Simulation summary

double perovskite Ba2ScNbO6 in Fm-3m / Boltzmann equation in r²SCAN / share of the lattice thermal conductivity that is tunnelling between modes in r2SCAN at 300 K 7.30 % / ratio of the best direction's lattice thermal conductivity to the worst's at 300 K by the Boltzmann equation in r2SCAN 1.00 / lattice thermal conductivity in its worst direction at 300 K by the Boltzmann equation in r2SCAN 6.93 W/(m K) / mean width of the phonons, as a share of their frequency, in r2SCAN at 300 K 2.2 % / mean lattice thermal conductivity at 300 K by the Boltzmann equation in r2SCAN 6.93 W/(m K)